Simulation summary

Task: estimate the scalar-relativistic r2SCAN result for an isolated pair of neutral F and Sb atoms (lowest electronic state found).
Answer: ΔE from the lowest to the next-lowest electronic configuration found at R = 0.4 Å 0.58 eV, ΔE from the lowest to the next-lowest electronic configuration found at R = 0.45 Å 0.32 eV, ΔE from the lowest to the next-lowest electronic configuration found at R = 0.5 Å 0.87 eV, ΔE from the lowest to the next-lowest electronic configuration found at R = 0.8 Å 0.87 eV and ΔE from the lowest to the next-lowest electronic configuration found at R = 0.9 Å 0.01 eV

Q: What does scalar-relativistic r2SCAN give for the calcium–iron neutral-atom pair in isolation (minimum-energy electronic state among those found)?
A: The ΔE from the lowest to the next-lowest electronic configuration found at R = 1.8 Å is 0.45 eV, the ΔE from the lowest to the next-lowest electronic configuration found at R = 2 Å is 0.12 eV and the ΔE from the lowest to the next-lowest electronic configuration found at R = 2.2 Å is 0.14 eV.

Task: estimate the scalar-relativistic r2SCAN result for an isolated neutral Ru–Ru atom pair (minimum-energy electronic state among those found).
Answer: ΔE from the lowest to the next-lowest electronic configuration found at R = 0.35 Å 0.27 eV, ΔE from the lowest to the next-lowest electronic configuration found at R = 0.4 Å 0.34 eV, ΔE from the lowest to the next-lowest electronic configuration found at R = 0.45 Å 0.11 eV, ΔE from the lowest to the next-lowest electronic configuration found at R = 0.5 Å 0.20 eV, ΔE from the lowest to the next-lowest electronic configuration found at R = 0.6 Å 0.45 eV and ΔE from the lowest to the next-lowest electronic configuration found at R = 0.7 Å 0.06 eV

Q: What does scalar-relativistic r2SCAN give for an isolated pair of neutral Be and V atoms (lowest electronic state found)?
A: The ΔE from the lowest to the next-lowest electronic configuration found at R = 1.2 Å is 0.52 eV, the ΔE from the lowest to the next-lowest electronic configuration found at R = 1.3 Å is 0.03 eV, the ΔE from the lowest to the next-lowest electronic configuration found at R = 1.4 Å is 0.04 eV, the ΔE from the lowest to the next-lowest electronic configuration found at R = 1.5 Å is 0.05 eV, the ΔE from the lowest to the next-lowest electronic configuration found at R = 1.6 Å is 0.21 eV and the ΔE from the lowest to the next-lowest electronic configuration found at R = 1.8 Å is 0.12 eV.

Task: estimate the scalar-relativistic r2SCAN result for the cadmium–barium neutral-atom pair in isolation (minimum-energy electronic state among those found).
Answer: ΔE from the lowest to the next-lowest electronic configuration found at R = 3 Å 0.36 eV, ΔE from the lowest to the next-lowest electronic configuration found at R = 3.25 Å 0.05 eV and ΔE from the lowest to the next-lowest electronic configuration found at R = 3.5 Å 0.11 eV

Task: estimate the scalar-relativistic r2SCAN result for an isolated pair of neutral Zr and Bi atoms (lowest electronic state found).
Answer: ΔE from the lowest to the next-lowest electronic configuration found at R = 1.1 Å 0.69 eV, ΔE from the lowest to the next-lowest electronic configuration found at R = 1.2 Å 0.05 eV, ΔE from the lowest to the next-lowest electronic configuration found at R = 1.3 Å 0.31 eV, ΔE from the lowest to the next-lowest electronic configuration found at R = 1.6 Å 0.23 eV, ΔE from the lowest to the next-lowest electronic configuration found at R = 1.8 Å 0.18 eV and ΔE from the lowest to the next-lowest electronic configuration found at R = 2 Å 0.07 eV

Task: estimate the scalar-relativistic r2SCAN result for an isolated pair of neutral Mg and Tc atoms (lowest electronic state found).
Answer: ΔE from the lowest to the next-lowest electronic configuration found at R = 1 Å 0.87 eV, ΔE from the lowest to the next-lowest electronic configuration found at R = 1.1 Å 0.49 eV, ΔE from the lowest to the next-lowest electronic configuration found at R = 1.3 Å 0.62 eV, ΔE from the lowest to the next-lowest electronic configuration found at R = 1.4 Å 0.18 eV, ΔE from the lowest to the next-lowest electronic configuration found at R = 1.8 Å 0.90 eV and ΔE from the lowest to the next-lowest electronic configuration found at R = 2 Å 0.59 eV

Task: estimate the scalar-relativistic r2SCAN result for the iodine–thallium neutral-atom pair in isolation (minimum-energy electronic state among those found).
Answer: ΔE from the lowest to the next-lowest electronic configuration found at R = 0.45 Å 0.22 eV, ΔE from the lowest to the next-lowest electronic configuration found at R = 0.5 Å 0.01 eV, ΔE from the lowest to the next-lowest electronic configuration found at R = 0.6 Å 0.49 eV, ΔE from the lowest to the next-lowest electronic configuration found at R = 0.8 Å 0.44 eV and ΔE from the lowest to the next-lowest electronic configuration found at R = 0.9 Å 0.43 eV

Q: What does scalar-relativistic r2SCAN give for the germanium–yttrium neutral-atom pair in isolation (minimum-energy electronic state among those found)?
A: The ΔE from the lowest to the next-lowest electronic configuration found at R = 0.3 Å is 0.76 eV, the ΔE from the lowest to the next-lowest electronic configuration found at R = 0.35 Å is 0.67 eV, the ΔE from the lowest to the next-lowest electronic configuration found at R = 0.4 Å is 0.28 eV, the ΔE from the lowest to the next-lowest electronic configuration found at R = 0.6 Å is 0.05 eV, the ΔE from the lowest to the next-lowest electronic configuration found at R = 0.7 Å is 0.37 eV and the ΔE from the lowest to the next-lowest electronic configuration found at R = 0.8 Å is 0.18 eV.

Task: estimate the scalar-relativistic r2SCAN result for the chlorine–manganese neutral-atom pair in isolation (minimum-energy electronic state among those found).
Answer: ΔE from the lowest to the next-lowest electronic configuration found at R = 0.4 Å 0.97 eV, ΔE from the lowest to the next-lowest electronic configuration found at R = 0.7 Å 0.57 eV, ΔE from the lowest to the next-lowest electronic configuration found at R = 1 Å 0.40 eV, ΔE from the lowest to the next-lowest electronic configuration found at R = 1.1 Å 0.44 eV, ΔE from the lowest to the next-lowest electronic configuration found at R = 1.2 Å 0.55 eV and ΔE from the lowest to the next-lowest electronic configuration found at R = 1.3 Å 0.95 eV

Task: estimate the scalar-relativistic r2SCAN result for an isolated pair of neutral Al and Zr atoms (lowest electronic state found).
Answer: ΔE from the lowest to the next-lowest electronic configuration found at R = 0.2 Å 0.69 eV, ΔE from the lowest to the next-lowest electronic configuration found at R = 0.45 Å 0.69 eV, ΔE from the lowest to the next-lowest electronic configuration found at R = 0.6 Å 0.31 eV, ΔE from the lowest to the next-lowest electronic configuration found at R = 0.7 Å 0.69 eV, ΔE from the lowest to the next-lowest electronic configuration found at R = 0.8 Å 0.82 eV and ΔE from the lowest to the next-lowest electronic configuration found at R = 0.9 Å 0.87 eV

Task: estimate the scalar-relativistic r2SCAN result for an isolated pair of neutral Na and P atoms (lowest electronic state found).
Answer: ΔE from the lowest to the next-lowest electronic configuration found at R = 1.4 Å 0.62 eV, ΔE from the lowest to the next-lowest electronic configuration found at R = 1.5 Å 0.25 eV, ΔE from the lowest to the next-lowest electronic configuration found at R = 1.6 Å 0.18 eV, ΔE from the lowest to the next-lowest electronic configuration found at R = 1.8 Å 0.49 eV, ΔE from the lowest to the next-lowest electronic configuration found at R = 2 Å 0.01 eV and ΔE from the lowest to the next-lowest electronic configuration found at R = 2.2 Å 0.31 eV

Q: What does scalar-relativistic r2SCAN give for an isolated pair of neutral Cd and Hf atoms (lowest electronic state found)?
A: The ΔE from the lowest to the next-lowest electronic configuration found at R = 1.6 Å is 0.42 eV, the ΔE from the lowest to the next-lowest electronic configuration found at R = 1.8 Å is 0.44 eV, the ΔE from the lowest to the next-lowest electronic configuration found at R = 2 Å is 0.19 eV, the ΔE from the lowest to the next-lowest electronic configuration found at R = 2.2 Å is 0.02 eV, the ΔE from the lowest to the next-lowest electronic configuration found at R = 2.4 Å is 0.17 eV and the ΔE from the lowest to the next-lowest electronic configuration found at R = 2.6 Å is 0.27 eV.

Q: What does scalar-relativistic r2SCAN give for the cobalt–bromine neutral-atom pair in isolation (minimum-energy electronic state among those found)?
A: The ΔE from the lowest to the next-lowest electronic configuration found at R = 0.35 Å is 0.55 eV, the ΔE from the lowest to the next-lowest electronic configuration found at R = 0.4 Å is 0.17 eV, the ΔE from the lowest to the next-lowest electronic configuration found at R = 0.45 Å is 0.30 eV, the ΔE from the lowest to the next-lowest electronic configuration found at R = 0.5 Å is 0.03 eV, the ΔE from the lowest to the next-lowest electronic configuration found at R = 1 Å is 0.01 eV and the ΔE from the lowest to the next-lowest electronic configuration found at R = 1.1 Å is 0.67 eV.

Task: estimate the scalar-relativistic r2SCAN result for an isolated pair of neutral Ca and Mn atoms (lowest electronic state found).
Answer: ΔE from the lowest to the next-lowest electronic configuration found at R = 1 Å 0.64 eV, ΔE from the lowest to the next-lowest electronic configuration found at R = 1.3 Å 0.82 eV, ΔE from the lowest to the next-lowest electronic configuration found at R = 1.4 Å 0.18 eV, ΔE from the lowest to the next-lowest electronic configuration found at R = 1.5 Å 0.35 eV, ΔE from the lowest to the next-lowest electronic configuration found at R = 1.6 Å 0.85 eV and ΔE from the lowest to the next-lowest electronic configuration found at R = 1.8 Å 0.81 eV

Q: What does scalar-relativistic r2SCAN give for the chromium–tin neutral-atom pair in isolation (minimum-energy electronic state among those found)?
A: The ΔE from the lowest to the next-lowest electronic configuration found at R = 0.3 Å is 0.35 eV, the ΔE from the lowest to the next-lowest electronic configuration found at R = 0.5 Å is 0.61 eV, the ΔE from the lowest to the next-lowest electronic configuration found at R = 0.6 Å is 0.60 eV, the ΔE from the lowest to the next-lowest electronic configuration found at R = 0.9 Å is 0.71 eV, the ΔE from the lowest to the next-lowest electronic configuration found at R = 1 Å is 0.18 eV and the ΔE from the lowest to the next-lowest electronic configuration found at R = 1.1 Å is 0.46 eV.

Task: estimate the scalar-relativistic r2SCAN result for the boron–argon neutral-atom pair in isolation (minimum-energy electronic state among those found).
Answer: ΔE from the lowest to the next-lowest electronic configuration found at R = 0.25 Å 0.29 eV, ΔE from the lowest to the next-lowest electronic configuration found at R = 0.3 Å 0.36 eV, ΔE from the lowest to the next-lowest electronic configuration found at R = 0.35 Å 0.67 eV, ΔE from the lowest to the next-lowest electronic configuration found at R = 0.4 Å 0.73 eV, ΔE from the lowest to the next-lowest electronic configuration found at R = 0.45 Å 0.58 eV and ΔE from the lowest to the next-lowest electronic configuration found at R = 0.5 Å 0.17 eV

Q: What does scalar-relativistic r2SCAN give for the lanthanum–thallium neutral-atom pair in isolation (minimum-energy electronic state among those found)?
A: The ΔE from the lowest to the next-lowest electronic configuration found at R = 2.2 Å is 0.01 eV, the ΔE from the lowest to the next-lowest electronic configuration found at R = 2.4 Å is 0.07 eV, the ΔE from the lowest to the next-lowest electronic configuration found at R = 2.6 Å is 0.16 eV and the ΔE from the lowest to the next-lowest electronic configuration found at R = 2.8 Å is 0.15 eV.

Task: estimate the scalar-relativistic r2SCAN result for the neon–arsenic neutral-atom pair in isolation (minimum-energy electronic state among those found).
Answer: ΔE from the lowest to the next-lowest electronic configuration found at R = 0.25 Å 0.33 eV, ΔE from the lowest to the next-lowest electronic configuration found at R = 0.3 Å 0.49 eV, ΔE from the lowest to the next-lowest electronic configuration found at R = 0.45 Å 0.64 eV, ΔE from the lowest to the next-lowest electronic configuration found at R = 1.8 Å 0.20 eV and ΔE from the lowest to the next-lowest electronic configuration found at R = 2 Å 0.53 eV

Task: estimate the scalar-relativistic r2SCAN result for the lithium–manganese neutral-atom pair in isolation (minimum-energy electronic state among those found).
Answer: ΔE from the lowest to the next-lowest electronic configuration found at R = 2 Å 0.42 eV, ΔE from the lowest to the next-lowest electronic configuration found at R = 2.2 Å 0.31 eV and ΔE from the lowest to the next-lowest electronic configuration found at R = 2.4 Å 0.10 eV

Task: estimate the scalar-relativistic r2SCAN result for an isolated pair of neutral Sr and Y atoms (lowest electronic state found).
Answer: ΔE from the lowest to the next-lowest electronic configuration found at R = 0.6 Å 0.41 eV, ΔE from the lowest to the next-lowest electronic configuration found at R = 0.7 Å 0.28 eV, ΔE from the lowest to the next-lowest electronic configuration found at R = 0.8 Å 0.68 eV, ΔE from the lowest to the next-lowest electronic configuration found at R = 0.9 Å 0.72 eV, ΔE from the lowest to the next-lowest electronic configuration found at R = 1 Å 0.11 eV and ΔE from the lowest to the next-lowest electronic configuration found at R = 1.1 Å 0.30 eV

Q: What does scalar-relativistic r2SCAN give for the helium–osmium neutral-atom pair in isolation (minimum-energy electronic state among those found)?
A: The ΔE from the lowest to the next-lowest electronic configuration found at R = 0.35 Å is 0.07 eV, the ΔE from the lowest to the next-lowest electronic configuration found at R = 0.4 Å is 0.45 eV, the ΔE from the lowest to the next-lowest electronic configuration found at R = 0.45 Å is 0.79 eV, the ΔE from the lowest to the next-lowest electronic configuration found at R = 1.1 Å is 0.90 eV, the ΔE from the lowest to the next-lowest electronic configuration found at R = 1.2 Å is 0.77 eV and the ΔE from the lowest to the next-lowest electronic configuration found at R = 1.3 Å is 0.61 eV.

Task: estimate the scalar-relativistic r2SCAN result for the bromine–silver neutral-atom pair in isolation (minimum-energy electronic state among those found).
Answer: ΔE from the lowest to the next-lowest electronic configuration found at R = 0.35 Å 0.76 eV, ΔE from the lowest to the next-lowest electronic configuration found at R = 0.4 Å 0.80 eV, ΔE from the lowest to the next-lowest electronic configuration found at R = 0.45 Å 0.44 eV, ΔE from the lowest to the next-lowest electronic configuration found at R = 0.5 Å 0.71 eV and ΔE from the lowest to the next-lowest electronic configuration found at R = 0.7 Å 0.58 eV

Task: estimate the scalar-relativistic r2SCAN result for an isolated pair of neutral Be and Tc atoms (lowest electronic state found).
Answer: ΔE from the lowest to the next-lowest electronic configuration found at R = 0.3 Å 0.60 eV, ΔE from the lowest to the next-lowest electronic configuration found at R = 0.35 Å 0.29 eV, ΔE from the lowest to the next-lowest electronic configuration found at R = 1 Å 0.56 eV, ΔE from the lowest to the next-lowest electronic configuration found at R = 1.1 Å 0.38 eV, ΔE from the lowest to the next-lowest electronic configuration found at R = 1.6 Å 0.82 eV and ΔE from the lowest to the next-lowest electronic configuration found at R = 1.8 Å 0.43 eV